Calculated properties

Fe2PtPd (Pmmm)
functional: DFT-PBEsol
atomic volume: 13.3 A^3/atom

ZrSnHf2O8 (Cmmm), 1 + 1 superlattice
functional: HSE06@PBE
theoretical band gap: 4.52 eV

TiNbRu4Al2 (P4/mmm), 1 + 1 superlattice
functional: SevenNet-0 (machine-learned potential)
GH: 59.26 GPa
E_Hill: 162.8 GPa
C11: 285.6 GPa
C12: 172.6 GPa
C13: 181.9 GPa
C33: 287.9 GPa

Cd2AsBr, atomically thin sheet, two layers, turned 180°, Cd over Cd
functional: DFT-HSE06
remark: doubtful
electron affinity χ: 4.58 eV

ordered Cd0.5Zn0.5O (P-4m2)
functional: PW91
theoretical band gap: 0.00 eV

LaScLu2O6 (P3m1), 1 + 1 superlattice
functional: WC
remark: doubtful: it includes the strain energy of another functional's geometry
E_form: -3.52 eV/atom

ordered Hf1.5Zr1.5CN (R3), 2 + 2 superlattice
functional: MACE-MPA-0 (machine-learned potential)
GH: 97.31 GPa
E_Hill: 251.4 GPa

Mg3In3SiGe (P1), 2 + 2 superlattice
functional: PET-MAD-S 1.6 (machine-learned potential)
atomic volume: 22.7 A^3/atom

VSnS4 (P-3m1)
functional: PBE+D3(BJ)
density of electronic states g(E) within roughly 0.4 eV on either side of the Fermi level: 0.408 states/eV per atom
near-EF spin polarization: 76.74 %
maximum local spin moment: 1.087 Bohr magnetons

2H-CuGaO2 (P63/mmc)
functional: LDA+U
remark: doubtful
harmonic average of the effective mass of holes over crystal directions: 2.351 mₑ

Ba2CuO2Br (R-3m)
functional: DFT (LDA)
average electron effective mass: 0.90 mₑ

SnPbZrRuO6 (R3m), 1 + 1 superlattice
functional: DFT-PBE
density of electronic states g(E) within roughly 0.4 eV on either side of the Fermi level: 0.328 states/eV per atom
maximum local spin moment: 1.365 Bohr magnetons

BiSbS3, atomically thin sheet, two layers, turned 180°, S over Bi
functional: DFT (LDA)
remark: doubtful
ionization energy: 5.96 eV

ordered TiTa0.5Nb0.5Cu2 (P4/mmm)
functional: rSCAN
remark: doubtful: it includes the strain energy of another functional's geometry
E_form: 0.08 eV/atom

LaScTaNbO8 (Cm), 1 + 1 superlattice
functional: DFT-PBEsol
remark: doubtful
harmonic average of the effective mass of holes over crystal directions: 5.166 mₑ

Co2PdPtNi4 (P2/m), 1 + 1 superlattice
functional: PET-OMat-S (machine-learned potential)
E_form: 0.02 eV/atom

MgGeAsP (I2_12_12_1), 1 + 1 superlattice
functional: GLLB-SC
average electron effective mass: 0.43 mₑ

ordered In0.25Ga0.25Al0.5P (Pm), 2 + 2 superlattice
functional: GFN1-xTB (tight binding)
atomic volume: 22.7 A^3/atom

ordered Zn0.5Cd0.5Te (P-4m2)
functional: rSCAN
remark: doubtful: it includes the strain energy of another functional's geometry
E_form: -0.55 eV/atom

HfSeS (P-3m1), 2 + 2 superlattice
functional: PET-OMAD-S+D3(BJ) (machine-learned potential)
atomic volume: 21.3 A^3/atom

Ba2AsPBr2 (P1), 1 + 1 superlattice
functional: DFT-r2SCAN
remark: doubtful: it includes the strain energy of another functional's geometry
E_form: -1.14 eV/atom

ZrNbN2 (C2/m)
functional: DFT-PBEsol
atomic volume: 11.1 A^3/atom

IrPt (P-6m2), 1 + 1 superlattice
functional: DFT-PBE
density of electronic states g(E) within roughly 0.4 eV on either side of the Fermi level: 1.636 states/eV per atom

Ni2Pt2GeSi3 (Pm), 1 + 1 superlattice
functional: DFT-PBEsol
ρ: 10.06 g/cc
⟨dNN⟩: 2.345 angstrom
unit-cell edge length a: 5.315 angstrom
length of lattice vector b: 3.508 angstrom
c: 5.880 angstrom
∠(a, c) of the conventional cell: 90.30 degrees

ZrNbTi2Ge4 (Pmmm), 1 + 1 superlattice
functional: DFT-PBE
remark: doubtful: it includes the strain energy of another functional's geometry
E_form: -0.43 eV/atom

niobium diselenide, atomically thin sheet, two layers, turned 180°, Se over a hollow
functional: DFT-PBE
density of electronic states g(E) within roughly 0.2 eV on either side of the Fermi level: 0.862 states/eV per atom

TiWC (P3m1)
functional: DFT-r2SCAN
remark: doubtful: it includes the strain energy of another functional's geometry
E_form: -0.53 eV/atom

MnFeCoNi2 (Pm), 1 + 1 superlattice
functional: MACE-MPA-0 (machine-learned potential)
E_form: 0.01 eV/atom

FeCoPdNi (Pmmm)
functional: DFT-PBE
atomic volume: 12.3 A^3/atom

rutile VO2 (P42/mnm)
functional: DFT-PBEsol
magnetic moment: 0.33 μB per atom

alpha-FeSO4 (Cmcm)
functional: PBEsol+U
theoretical band gap: 2.61 eV

ordered Mg0.5Zn0.5O (P3m1), 1 + 1 superlattice
functional: PBEsol+D3(BJ)
remark: doubtful
harmonic average of the effective mass of holes over crystal directions: 0.743 mₑ